Formula, Case, Functional, Remark, Result
gaseous GaH2(NEtMe), name: (ethylmethylamido)dihydridogallium, ωB97M-V//ωB97X-D3(BJ), not checked against measurements; the ion is at best metastable, adiabatic electron affinity -0.03 eV; anion vertical detachment energy 0.75 eV
gaseous Zn(NHMe)2, name: bis(methylamido)zinc, CCSD(T)//ωB97X-D3(BJ), not checked against measurements; the ion is at best metastable, adiabatic electron affinity -0.28 eV; anion vertical detachment energy 0.85 eV
gaseous SiH(NH2), name: amidohydridosilicon, ωB97M-V//ωB97X-D3(BJ), not checked against measurements; more diffuse functions might bind the anion more; the ion is at best metastable, adiabatic electron affinity -0.16 eV; anion vertical detachment energy 0.06 eV
gaseous Ga(NH2)3, name: triamidogallium, B2GP-PLYP-D3(BJ)//ωB97X-D3(BJ), not checked against measurements; the ion is at best metastable, adiabatic electron affinity -0.27 eV; anion vertical detachment energy 0.59 eV
gaseous CF3OH, name: trifluoromethanol, B2GP-PLYP-D3(BJ)//ωB97X-D3(BJ), not checked against measurements, adiabatic electron affinity (the anion is in loosely held pieces) 0.77 eV; anion vertical detachment energy (the anion is in loosely held pieces) 3.03 eV
gaseous Ta(NMe2)4, name: tetrakis(dimethylamido)tantalum, PBE0-D3(BJ)//ωB97X-D3(BJ), not checked against measurements; the ion is at best metastable, adiabatic electron affinity -0.50 eV; anion vertical detachment energy 0.71 eV
gaseous TeO2, name: tellurium dioxide, CCSD(T)//ωB97X-D3(BJ), -, adiabatic electron affinity 2.12 eV
gaseous CH3CNH, -, ωB97M-V//ωB97X-D3(BJ), not checked against measurements, adiabatic electron affinity 0.48 eV
gaseous Rh(C4H6), name: (butadiene)rhodium, PBE0-D3(BJ)//ωB97X-D3(BJ), not checked against measurements; a ground state's spin is unsure, adiabatic electron affinity 0.41 eV; anion vertical detachment energy 0.61 eV
gaseous C2H5I, name: iodoethane, PBE0-D3(BJ)//ωB97X-D3(BJ), not checked against measurements, adiabatic electron affinity (the anion is in loosely held pieces) 0.81 eV; anion vertical detachment energy (the anion is in loosely held pieces) 3.04 eV
gaseous MnCpF, name: (cyclopentadienyl)fluoromanganese, B2GP-PLYP-D3(BJ)//ωB97X-D3(BJ), not checked against measurements; a ground state's spin is unsure; the ion may have a lower form, adiabatic electron affinity 0.28 eV; anion vertical detachment energy 1.41 eV
gaseous C4H7 (SMILES [CH]1CCC1), -, ωB97M-V//ωB97X-D3(BJ), not checked against measurements; the ion is at best metastable, adiabatic electron affinity -0.12 eV
gaseous SiMeF2, name: difluoro(methyl)silicon, CCSD(T)//ωB97X-D3(BJ), -, adiabatic electron affinity 1.62 eV
gaseous IrCp(CO)(CNMe), name: carbonyl(cyclopentadienyl)(methyl isocyanide)iridium, ωB97M-V//ωB97X-D3(BJ), not checked against measurements; the ion is at best metastable; a dipole-bound anion wouldn't show in this basis, adiabatic electron affinity -0.17 eV
gaseous SOF, name: fluorooxosulfur, PBE0-D3(BJ)//ωB97X-D3(BJ), this method's mean absolute error is over its lab check's limit, adiabatic electron affinity 1.21 eV
gaseous [LiCl]2, name: lithium chloride dimer, PBE0-D3(BJ)//ωB97X-D3(BJ), not checked against measurements; the ion is at best metastable, adiabatic electron affinity (the anion is rearranged) 0.22 eV; anion vertical detachment energy (the anion is rearranged) 1.50 eV
gaseous (SiF3)2O, name: hexafluorodisiloxane, PBE0-D3(BJ)//ωB97X-D3(BJ), this method's mean absolute error is over its lab check's limit; the ion is at best metastable, adiabatic electron affinity 0.08 eV
gaseous C2F6, name: hexafluoroethane, ωB97M-V//ωB97X-D3(BJ), not checked against measurements; the ion is at best metastable, adiabatic electron affinity (the anion is much stretched) -0.95 eV; anion vertical detachment energy (the anion is much stretched) 2.74 eV
gaseous SiHF2I, name: difluoroiodosilane, CCSD(T)//ωB97X-D3(BJ), not checked against measurements, adiabatic electron affinity 0.41 eV; anion vertical detachment energy 2.36 eV
gaseous Ru(iPrCp), name: (isopropylcyclopentadienyl)ruthenium, PBE0-D3(BJ)//ωB97X-D3(BJ), not checked against measurements; a ground state's spin is unsure, adiabatic electron affinity 0.54 eV; anion vertical detachment energy 0.51 eV
gaseous AlH2(OH), name: dihydrido(hydroxo)aluminium, ωB97M-V//ωB97X-D3(BJ), not checked against measurements; the ion is at best metastable, adiabatic electron affinity -0.06 eV; anion vertical detachment energy 0.68 eV
gaseous N2F2, name: difluorodiazene, ωB97M-V//ωB97X-D3(BJ), not checked against measurements, adiabatic electron affinity (the anion is in loosely held pieces) 3.02 eV; anion vertical detachment energy (the anion is in loosely held pieces) 4.21 eV
gaseous SiF2BrI, name: bromodifluoroiodosilane, ωB97M-V//ωB97X-D3(BJ), not checked against measurements, adiabatic electron affinity 1.14 eV; anion vertical detachment energy 2.78 eV
gaseous LaOF, name: fluorooxolanthanum, PBE0-D3(BJ)//ωB97X-D3(BJ), not checked against measurements; the ion may have a lower form, adiabatic electron affinity 0.81 eV; anion vertical detachment energy 0.97 eV
gaseous Nb(O)Me, name: methyloxoniobium, ωB97M-V//ωB97X-D3(BJ), not checked against measurements; a ground state's spin is unsure, adiabatic electron affinity 0.99 eV; anion vertical detachment energy 1.12 eV
gaseous Si(CF3)3, name: tris(trifluoromethyl)silicon, ωB97M-V//ωB97X-D3(BJ), -, adiabatic electron affinity 3.71 eV
gaseous C3F6, name: hexafluoropropene, PBE0-D3(BJ)//ωB97X-D3(BJ), this method's mean absolute error is over its lab check's limit, adiabatic electron affinity 0.30 eV
gaseous MoCl4(SMe2), name: tetrachloro(dimethyl sulfide)molybdenum, ωB97M-V//ωB97X-D3(BJ), not checked against measurements, adiabatic electron affinity 2.87 eV
gaseous As(OEt)3, name: triethoxyarsine, ωB97M-V//ωB97X-D3(BJ), not checked against measurements; the ion is at best metastable, adiabatic electron affinity -0.27 eV; anion vertical detachment energy 1.93 eV
gaseous RuCp, name: (cyclopentadienyl)ruthenium, PBE0-D3(BJ)//ωB97X-D3(BJ), not checked against measurements; a ground state's spin is unsure, adiabatic electron affinity 0.55 eV; anion vertical detachment energy 0.87 eV
gaseous IrOCl3, name: trichlorooxoiridium, PBE0-D3(BJ)//ωB97X-D3(BJ), not checked against measurements; a ground state's spin is unsure, adiabatic electron affinity 3.67 eV
gaseous C6H5I, name: iodobenzene, r2SCAN-D4//ωB97X-D3(BJ), not checked against measurements, adiabatic electron affinity 0.63 eV; anion vertical detachment energy 2.05 eV